DFT results

We ran r²SCAN+rVV10 on the reaction O-H* + (O)2WF4* → (O)3WF3* + HF (later ligand exchange; following O-H* + WF6 → O-WF5* + HF and then O-H* + O-WF5* → (O)2WF4* + HF; the grafted W is bonded to two O of the surface) on amorphous SiO2 with a surface OH concentration of 4.1 per nm² (1.45 nm² cell) (remark: not checked against measurements; includes a rearrangement after desorption; may be largely strain; one patch of a glass that a learned potential made) and found that its energy of desorption of the gaseous product is -0.76 eV.
We ran HSE06-D3(BJ)//r²SCAN+rVV10 on the etch step (*Si)2(*SiCl)Si• + Br2(g) → (*Si)2(*SiCl)SiBr + Br(g) (the dangling bond taking Br from Br2) on dimer-reconstructed Si(100)-(2×1) surface with each dimer atom capped by one Cl (1.18 nm² cell) (remark: not checked against measurements) and found that its ΔE_des of the gaseous product is 0.32 eV.
When the reaction N-H* + SiH3(NSi2H6) → N-SiH2(NSi2H6)* + H2 (first ligand exchange) on β-Si3N4(0001), surface coverage 6.0 NH2 nm⁻² and 6.0 NH nm⁻² (1.50 nm² cell) is calculated with r²SCAN+rVV10 (remark: not checked against measurements; includes a rearrangement after desorption), the energy of desorption of the gaseous product is -0.09 eV.
When the etch step *Hf + *OH + HF(g) → *Hf-F + H2O(g) (HF turning OH into H2O) on hydroxylated m-HfO2(001) [7.6 bridging OH nm⁻²] (1.06 nm² cell) is calculated with r²SCAN+rVV10 (remark: not checked against measurements; a better way to the gas may need less), the ΔE_des of the gaseous product is 0.67 eV.